Simulation summary

crystal, space group, method, result
tetragonal Zr4TiCu, "P4/mmm, No. 123", r2SCAN, bulk modulus 98 GPa
monoclinic Y2Pd2Al3, "C2/m, No. 12", r2SCAN, interband ε2 (0.5 eV) 93; interband ε2 (0.75 eV) 49; interband ε2 (1 eV) 38; interband ε2 (1.25 eV) 28; interband ε2 (1.5 eV) 20; interband ε2 (2 eV) 15
orthorhombic YSeS, "Immm, No. 71", r2SCAN, field gradient Vzz (Y) 2.44 ×10²¹ V/m²; field gradient's asymmetry (Y) 0.11; field gradient Vzz (Se) 57.2 ×10²¹ V/m²; field gradient's asymmetry (Se) 0.06; field gradient Vzz (S) -1.40 ×10²¹ V/m²; field gradient's asymmetry (S) 0.52
Hf3GaC, Cmcm, r2SCAN, plasma frequency 4.25 eV; rms Fermi velocity 5.01 ×10⁵ m/s; resistivity times mean free path 14.1 ×10⁻¹⁶ Ω m²; lowest plasma frequency 2.87 eV; highest plasma frequency 5.99 eV; resistivity times mean free path along best axis 7.59 ×10⁻¹⁶ Ω m²
2H-WTe2, -, r2SCAN+rVV10 shifted to the HSE06 gap, refractive index at 589 nm (across c) 4.83; refractive index at 589 nm (along c) 3.80
tetragonal MnPtCu2, "I-4m2, No. 119", r2SCAN + spin-orbit coupling, magnetic anisotropy constant 2.34 MJ/m³; magnetic anisotropy energy 0.77 meV per magnetic atom
orthorhombic Ca2PdPtZn, "Imm2, No. 44", r2SCAN, volume 21.0 Å³ per atom
monoclinic Sr2YVO6, "C2/m, No. 12", r2SCAN, electron density of states mass 2.0 m_e; effective density of conduction states at 300 K 7.2e+19 per cm³; distance to the next conduction band 0.41 eV; hole mass 2.8 m_e; hole density of states mass 5.8 m_e; effective density of valence states at 300 K 3.5e+20 per cm³
Ti2Mo13, P-1, r2SCAN, states at the Fermi level per eV per atom of its element (Ti 3d) 0.54; states at the Fermi level per eV per atom of its element (Mo 4d) 0.40
K4HfSe4, P42/nmc, HSE06, calculated band gap 3.69 eV
orthorhombic C7H5Br2NO, "P212121, No. 19", r2SCAN+rVV10, field gradient Vzz (O) -14.1 ×10²¹ V/m²; field gradient's asymmetry (O) 0.26; quadrupole coupling size (O) 8.72 MHz; highest NQR line (O) 2.58 MHz; field gradient Vzz (N) -7.87 ×10²¹ V/m²; field gradient's asymmetry (N) 0.42
monoclinic RbLiLaBr5, "C2/c, No. 15", r2SCAN+rVV10, volume 36.2 Å³ per atom
monoclinic Zn3Ga2Sn, "C2/m, No. 12", r2SCAN, mean Bader charge (Zn) 0.01 e; mean Bader charge (Ga) -0.07 e; mean Bader charge (Sn) 0.11 e
orthorhombic MnPd14Te, "Amm2, No. 38", r2SCAN, "sizes of spin moments (with spin-orbit coupling, Mn) 4.17 μB; net spin moment (with spin-orbit coupling) 1.40 μB per formula unit"
monoclinic BiCdSe2Cl, "C2/m, No. 12", r2SCAN shifted to the HSE06 gap + spin-orbit coupling, refractive index at 589 nm (at 31° from c) 3.17; refractive index at 589 nm (at 28° from a) 4.01; refractive index at 589 nm (along b) 4.48
rhombohedral BaRu(BO3)2, "R-3c, No. 167", r2SCAN, bulk modulus 109 GPa